HfAuCuAl [F-43m], on the lattice of HfIrCuAl by HISS -> electronic density of states near the Fermi level (within about 0.2 eV) 0.247 states/eV per atom, mean Fermi speed 9.098 10⁵ m/s